wet-etch step hydrolysing the Ge-H bond of Ge(GeH<sub>3</sub>)<sub>3</sub>-H (Ge cluster model) with water and assisting H<sub>3</sub>PO<sub>4</sub>, direct mechanism with no adduct intermediate, 3 additional explicit waters, etchant concentration 1 mol/L by PBE0-D3(BJ)/SMD//B3LYP-D4 (remark: this method missed its lab check) → free energy of the pre-reaction complex with respect to the isolated reactants at 25 °C 24.3 kJ/mol, G(TS) − ΣG(isolated reactants) at 25 °C for Ge–O formation and Ge–H scission with transfer of 3 H 150.6 kJ/mol, ΔG<sub>PC</sub> relative to isolated reactants (T = 25 °C) 32.3 kJ/mol
the aqueous cleavage of the Ge-O bond of Ge(OH)F2-OSiH3 (a cluster model of SiGe's oxide) by water, 3 further explicit waters, in pure water, associative path by ωB97M-V/SMD//B3LYP-D4 (remark: this method missed its lab check) → free energy of the pre-reaction complex with respect to the isolated reactants at 25 °C 17.4 kJ/mol, relative Gibbs energy of intermediate 1 (adduct, 25 °C, separated reactants = 0) -12.8 kJ/mol, Gibbs free energy of TS2 (Ge–O bond formation) relative to the separated reactants at 25 °C 2.4 kJ/mol, Gibbs energy ΔG of the 2nd intermediate (addition complex) relative to the infinitely separated reactants at 25 °C -8.1 kJ/mol, relative free energy ΔG of the adduct INT3 at 25 °C with the separated reactants as reference 13.0 kJ/mol, Gibbs free energy of the fourth intermediate (adduct) relative to the separated reactants at 25 °C 6.0 kJ/mol
the aqueous cleavage of the Si-N bond of SiF3-N(CH3)2 (a cluster model of SiCN) by acid hydrolysis with H3O⁺, 3 further explicit waters, etchant at 1 mol/L, associative path by r2SCAN-D4/SMD//B3LYP-D4 (remark: this method missed its lab check) → free energy of the pre-reaction complex with respect to the isolated reactants at 25 °C 31.6 kJ/mol, activation free energy ΔG‡ from the isolated reactants to TS1 at 25 °C (H transfer with formation of the Si-O bond) 42.6 kJ/mol, G<sub>rel</sub> of the intermediate (adduct, 25 °C, separated reactants as reference) -39.7 kJ/mol, free energy of the second transition state (Si–N bond breaking and hydrogen transfer) with respect to the isolated reactants at 25 °C 7.1 kJ/mol, ΔG<sub>PC</sub> relative to isolated reactants (T = 25 °C) -88.8 kJ/mol
aqueous-phase Si–O bond scission in the SiO<sub>2</sub> cluster model Si(OSiH<sub>3</sub>)(OH)F-OSiH<sub>3</sub> by HO<sub>2</sub>⁻ without O–O cleavage in the anion, 3 added explicit waters, c(etchant) = 1 mol/L, along the associative path by r2SCAN-D4/SMD//B3LYP-D4 (remark: this method missed its lab check) → free energy of the pre-reaction complex with respect to the isolated reactants at 25 °C -30.2 kJ/mol, Gibbs free energy of the first transition state (Si-O bond formation) relative to the separated reactants at 25 °C 7.0 kJ/mol, G<sub>rel</sub> of the intermediate (adduct, 25 °C, separated reactants as reference) -24.0 kJ/mol, Gibbs free energy of TS2 (Si–O bond cleavage) relative to the separated reactants at 25 °C 30.8 kJ/mol, ΔG<sub>PC</sub> relative to isolated reactants (T = 25 °C) -3.7 kJ/mol
the aqueous cleavage of the Ge-H bond of GeH2(SiH3)-H (a cluster model of SiGe) by HF with H3O⁺, 3 further explicit waters, etchant at 1 mol/L, its parts already together, direct path with no adduct by ωB97M-V/SMD//B3LYP-D4 (remark: this method missed its lab check) → free energy of the pre-reaction complex with respect to the isolated reactants at 25 °C 32.2 kJ/mol, G(TS) − ΣG(isolated reactants) at 25 °C for Ge–F formation and Ge–H scission with transfer of 3 H 135.1 kJ/mol, ΔG<sub>PC</sub> relative to isolated reactants (T = 25 °C) 14.0 kJ/mol
Si-C bond breaking by H<sub>3</sub>PO<sub>4</sub> in the water-solvated Si(OH)F<sub>2</sub>-CH<sub>3</sub> cluster model of a low-permittivity organosilicate, 3 added explicit waters, c(etchant) = 1 mol/L, along the associative path by r2SCAN-D4/SMD//B3LYP-D4 (remark: this method missed its lab check) → free energy of the pre-reaction complex with respect to the isolated reactants at 25 °C 11.7 kJ/mol, Gibbs free energy of the first transition state (Si-O bond formation) relative to the separated reactants at 25 °C 42.1 kJ/mol, G<sub>rel</sub> of the intermediate (adduct, 25 °C, separated reactants as reference) 34.6 kJ/mol, relative Gibbs energy of TS2 at 25 °C (Si-C cleavage and 2 H transfers, separated reactants = 0) 145.2 kJ/mol, ΔG<sub>PC</sub> relative to isolated reactants (T = 25 °C) -57.7 kJ/mol
Al-P bond breaking by HBr(aq) in AlP modeled as an AlCl2(H2O)-PH2 cluster, 3 further explicit waters, etchant at 1 mol/L, its parts already together, a path on which the metal first binds the new group by PBE0-D3(BJ)/SMD//B3LYP-D4 (remark: this method missed its lab check; includes the metal's uptake of water; the metal may hold too few waters) → free energy of the pre-reaction complex with respect to the isolated reactants at 25 °C 0.4 kJ/mol, free energy of TS1 (H transfer) relative to isolated reactants at 25 °C 15.5 kJ/mol, ΔG<sub>rel</sub> of the first intermediate vs. separated reactants, bond still intact, metal without any new group except water, 25 °C -78.4 kJ/mol, Gibbs free energy of TS2 (Al–Br bond formation) relative to the separated reactants at 25 °C -35.2 kJ/mol, ΔG(separated reactants → Int2) at 25 °C, with the bond still intact and a new ligand other than water on the metal -52.3 kJ/mol, ΔG(TS3, Al–P cleavage) vs. separated reactants at 25 °C -44.6 kJ/mol
aqueous cleavage of the Si-N bond of Si(OPO(OH)2)(OH)2-NHSiH3 (a cluster model of nitride in phosphoric acid) by HF2⁻ with NH4⁺, 3 additional explicit water molecules, 1 M preassociated etchant, associative pathway by LC-ωPBE-D3(BJ)/SMD//B3LYP-D4 (remark: this method missed its lab check) → free energy of the pre-reaction complex with respect to the isolated reactants at 25 °C -2.2 kJ/mol, activation free energy ΔG‡ from the isolated reactants to TS1 at 25 °C (H transfer with formation of the Si-F bond) 15.9 kJ/mol, G<sub>rel</sub> of the intermediate (adduct, 25 °C, separated reactants as reference) -40.1 kJ/mol, Gibbs free energy of TS2 (Si–N bond cleavage) relative to the separated reactants at 25 °C -23.0 kJ/mol, ΔG<sub>PC</sub> relative to isolated reactants (T = 25 °C) -82.5 kJ/mol
the aqueous cleavage of the Si-O bond of Si(OH)3-OB(OH)2 (a cluster model of borosilicate glass) by water (helped by NH3), 3 further explicit waters, etchant at 1 mol/L, associative path by LC-ωPBE-D3(BJ)/SMD//B3LYP-D4 (remark: this method missed its lab check) → free energy of the pre-reaction complex with respect to the isolated reactants at 25 °C 9.2 kJ/mol, activation free energy ΔG‡ from the isolated reactants to TS1 at 25 °C (H transfer with formation of the Si-O bond) 48.7 kJ/mol, G<sub>rel</sub> of the intermediate (adduct, 25 °C, separated reactants as reference) 28.7 kJ/mol, Gibbs free energy of TS2 (Si–O bond cleavage) relative to the separated reactants at 25 °C 53.5 kJ/mol, ΔG<sub>PC</sub> relative to isolated reactants (T = 25 °C) 12.7 kJ/mol
aqueous oxidation of the Si-Si bond of Si(OH)3-SiH2PH2 (a cluster model of phosphorus-doped silicon) by H2O2, reactants plus 3 explicit H2O, etchant conc. 1 M, multistep oxidative route by ωB97M-V/C-PCM//B3LYP-D4 (remark: this method missed its lab check) → free energy of the pre-reaction complex with respect to the isolated reactants at 25 °C 18.6 kJ/mol, activation free energy ΔG‡ from the isolated reactants to TS1 at 25 °C (H transfer with formation of the Si-O bond) 73.4 kJ/mol, relative Gibbs energy of intermediate 1 (adduct, 25 °C, separated reactants = 0) 73.8 kJ/mol, Gibbs energy ΔG of the 2nd intermediate (addition complex) relative to the infinitely separated reactants at 25 °C 53.3 kJ/mol, Gibbs energy of the third transition state relative to the separated reactants (Si-O forms, Si-Si breaks, O-O breaks and 2 H transfers, 25 °C) 98.9 kJ/mol, ΔG<sub>PC</sub> relative to isolated reactants (T = 25 °C) -539.5 kJ/mol
aqueous cleavage of the Si-O bond of Si(OH)3-OPO(OH)2 (a cluster model of phosphosilicate glass) by two HF, 3 additional explicit water molecules, 1 M preassociated etchant, associative pathway by LC-ωPBE-D3(BJ)/SMD//B3LYP-D4 (remark: this method missed its lab check) → free energy of the pre-reaction complex with respect to the isolated reactants at 25 °C -3.0 kJ/mol, activation free energy ΔG‡ from the isolated reactants to TS1 at 25 °C (H transfer with formation of the Si-F bond) 27.7 kJ/mol, G<sub>rel</sub> of the intermediate (adduct, 25 °C, separated reactants as reference) -14.4 kJ/mol, Gibbs free energy of TS2 (Si–O bond cleavage) relative to the separated reactants at 25 °C 10.8 kJ/mol, ΔG<sub>PC</sub> relative to isolated reactants (T = 25 °C) -28.0 kJ/mol
H<sub>3</sub>PO<sub>4</sub>-assisted Si(NH<sub>2</sub>)<sub>3</sub>-NHSiH<sub>3</sub> + H2O reaction (aqueous Si–N cleavage, silicon nitride cluster model), 3 added explicit waters, c(etchant) = 1 mol/L, along the associative path by ωB97M-V/C-PCM//B3LYP-D4 (remark: this method missed its lab check) → free energy of the pre-reaction complex with respect to the isolated reactants at 25 °C -5.0 kJ/mol, relative Gibbs energy of intermediate 1 (adduct, 25 °C, separated reactants = 0) 3.7 kJ/mol, ΔG(TS2, 2 H transfers) vs. separated reactants at 25 °C 15.2 kJ/mol, Gibbs energy ΔG of the 2nd intermediate (addition complex) relative to the infinitely separated reactants at 25 °C -45.6 kJ/mol, relative free energy ΔG of the adduct INT3 at 25 °C with the separated reactants as reference -18.2 kJ/mol
Ge-H bond breaking of Ge(SiH<sub>3</sub>)<sub>3</sub>-H, modeling SiGe, by HF together with H<sub>3</sub>O⁺ in aqueous medium, direct mechanism with no adduct intermediate, 3 additional explicit waters, preformed etchant complex at 1 mol/L by PBE0-D3(BJ)/SMD//B3LYP-D4 (remark: this method missed its lab check) → free energy of the pre-reaction complex with respect to the isolated reactants at 25 °C 29.7 kJ/mol, G(TS) − ΣG(isolated reactants) at 25 °C for Ge–F formation and Ge–H scission with transfer of 3 H 141.4 kJ/mol, ΔG<sub>PC</sub> relative to isolated reactants (T = 25 °C) 34.2 kJ/mol
breaking of the Si-O bond in a cluster model of SiO<sub>2</sub>, Si(OH)<sub>3</sub>-OSi(OH)<sub>3</sub>, by H<sub>3</sub>PO<sub>4</sub> with H<sub>3</sub>O⁺ participation in the aqueous phase, 3 additional explicit water molecules, 1 M preassociated etchant, associative pathway by ωB97M-V/SMD//B3LYP-D4 (remark: this method missed its lab check) → free energy of the pre-reaction complex with respect to the isolated reactants at 25 °C 17.9 kJ/mol, activation free energy ΔG‡ from the isolated reactants to TS1 at 25 °C (H transfer with formation of the Si-O bond) 69.4 kJ/mol, G<sub>rel</sub> of the intermediate (adduct, 25 °C, separated reactants as reference) 38.4 kJ/mol, Gibbs free energy of TS2 (Si–O bond cleavage with 2 H transfers) relative to the separated reactants at 25 °C 73.3 kJ/mol, ΔG<sub>PC</sub> relative to isolated reactants (T = 25 °C) 36.5 kJ/mol
In–N bond cleavage in In(OH)F(H<sub>2</sub>O)-NHIn(OH)<sub>2</sub>(H<sub>2</sub>O) (a cluster model of InN) by F⁻ in aqueous solution, 3 added explicit waters, c(etchant) = 1 mol/L, via initial addition of the new group to the metal by r2SCAN-D4/SMD//B3LYP-D4 (remark: this method missed its lab check; includes the metal's uptake of water; the metal may hold too few waters; forms with a further bridge, which can be much lower, were left out) → free energy of the pre-reaction complex with respect to the isolated reactants at 25 °C -42.9 kJ/mol, Gibbs free energy of the first transition state (In-F bond formation and In-O bond cleavage) relative to the separated reactants at 25 °C -15.9 kJ/mol, relative free energy of the pre-cleavage intermediate carrying a new non-aqua ligand on the metal (25 °C, sum of isolated reactants set to zero) -44.2 kJ/mol, ΔG<sub>PC</sub> relative to isolated reactants (T = 25 °C) -61.1 kJ/mol
the aqueous cleavage of the Si-O bond of Si(OH)F2-OH by two HF, 3 further explicit waters, etchant at 1 mol/L, its parts already together, associative path by ωB97M-V/SMD//B3LYP-D4 (remark: this method missed its lab check) → free energy of the pre-reaction complex with respect to the isolated reactants at 25 °C 18.6 kJ/mol, ΔG‡(TS1) relative to separated reactants (Si–F formation + 2 H transfers, 25 °C) 39.6 kJ/mol, relative Gibbs energy of intermediate 1 (adduct, 25 °C, separated reactants = 0) 10.6 kJ/mol, Gibbs energy ΔG of the 2nd intermediate (addition complex) relative to the infinitely separated reactants at 25 °C 9.3 kJ/mol, ΔG(TS3, Si–O cleavage) vs. separated reactants at 25 °C 30.1 kJ/mol, ΔG<sub>PC</sub> relative to isolated reactants (T = 25 °C) -15.3 kJ/mol
Ge(GeH<sub>3</sub>)(OH)<sub>2</sub>-GeH<sub>3</sub> + HF reaction in water (Ge-Ge cleavage, Ge cluster model), 4 added explicit waters, c(etchant) = 1 mol/L, along the associative path by ωB97M-V/C-PCM//B3LYP-D4 (remark: this method missed its lab check) → free energy of the pre-reaction complex with respect to the isolated reactants at 25 °C 16.9 kJ/mol, relative Gibbs energy of intermediate 1 (adduct, 25 °C, separated reactants = 0) 50.1 kJ/mol, free energy of the second transition state (Ge–Ge bond breaking) with respect to the isolated reactants at 25 °C 135.4 kJ/mol, Gibbs energy of the 2nd intermediate with respect to the infinitely separated reactants at 25 °C (bond ruptured, new group attached to the centre) 139.3 kJ/mol, ΔG<sub>PC</sub> relative to isolated reactants (T = 25 °C) 7.0 kJ/mol
wet-etch step in which aqueous H<sub>2</sub>O<sub>2</sub> breaks the Al-O bond of the Al<sub>2</sub>O<sub>3</sub> cluster model Al(OH)F(H<sub>2</sub>O)-OAl(OH)<sub>2</sub>(H<sub>2</sub>O) while keeping its own O-O bond, 3 added explicit waters, c(etchant) = 1 mol/L, via initial addition of the new group to the metal by LC-ωPBE-D3(BJ)/SMD//B3LYP-D4 (remark: this method missed its lab check; includes the metal's uptake of water; the metal may hold too few waters; forms with a further bridge, which can be much lower, were left out) → free energy of the pre-reaction complex with respect to the isolated reactants at 25 °C -22.4 kJ/mol
the aqueous oxidation of the Si-Ge bond of SiH2(GeH3)-GeH3 (a cluster model of SiGe) by HO2⁻, 1 further explicit water, etchant at 1 mol/L, multistep oxidation by ωB97M-V/SMD//B3LYP-D4 (remark: this method missed its lab check; with so few waters the separated reactants lie too high, so the etchant seems too reactive) → free energy of the pre-reaction complex with respect to the isolated reactants at 25 °C 29.4 kJ/mol, Gibbs free energy of the first transition state (Si-O bond formation) relative to the separated reactants at 25 °C 31.7 kJ/mol, G<sub>rel</sub> of the intermediate (adduct, 25 °C, separated reactants as reference) 2.6 kJ/mol, ΔG(isolated reactants → TS2) at 25 °C (Ge-O forms while Si-Ge and O-O break in TS2) 38.6 kJ/mol, ΔG<sub>PC</sub> relative to isolated reactants (T = 25 °C) -418.6 kJ/mol